With MACE-MPA-0 (machine-learned potential), we obtain for GdNi (space group Cmcm, no. 63) (uniaxial strain ∥ [001]: -1.2%) an E_strain of 0.329 meV atom⁻¹ and a uniaxial stress σ (positive in tension) of -0.417 GPa.
Calculations on GeO₄Sn (space group Pmn2₁, no. 31) (uniaxial strain ∥ [100]: -1%) with rigid-ion Morse (force field) yield an E_strain of 1.207 meV atom⁻¹ and a uniaxial stress σ (positive in tension) of -3.669 GPa.
With DFT-LDA, we obtain for Bi₂S₆Ti (space group Fdd2, no. 43) (+0.75% (001) biaxial strain) (remark: doubtful: it relaxed to a cell whose proportions differ from the given one's by over 8%) an E_strain of 0.307 meV atom⁻¹ and an average in-plane stress (σxx + σyy)/2 (tensile > 0) of 0.235 GPa.
With GFN1-xTB (tight binding), we obtain for Co₂Ni₃Si₁₀ (space group I4/mmm, no. 139) (-2.25% (001) biaxial strain) an E_strain of 3.453 meV atom⁻¹ and an average in-plane stress (σxx + σyy)/2 (tensile > 0) of -0.967 GPa.
Calculations on BaSrTi2O6 (space group I4mm) (-2% uniaxial strain along [100]) with PET-OMAD-S+D3(BJ) (machine-learned potential) yield an E_strain of 4.409 meV atom⁻¹ and a uniaxial stress σ (positive in tension) of -5.955 GPa.
Calculations on Mo₂S₃Te (space group Cm, no. 8) (uniaxial strain ∥ [001]: +3%) with CHGNet 0.3.0+D3(BJ) (machine-learned potential) yield an E_strain of 5.511 meV atom⁻¹ and a uniaxial stress σ (positive in tension) of 3.137 GPa.
Calculations on CdO₇Si₂Sn (space group C2, no. 5) (-1.5% (001) biaxial strain) with MACE-MPA-0 (machine-learned potential) yield an E_strain of 3.473 meV atom⁻¹ and an average in-plane stress (σxx + σyy)/2 (tensile > 0) of -3.021 GPa.
With PET-MAD-S 1.6 (machine-learned potential), we obtain for Au₃PdSn₂ (space group C2/m, no. 12) (+1.5% (001) biaxial strain) an E_strain of 1.748 meV atom⁻¹ and an average in-plane stress (σxx + σyy)/2 (tensile > 0) of 0.893 GPa.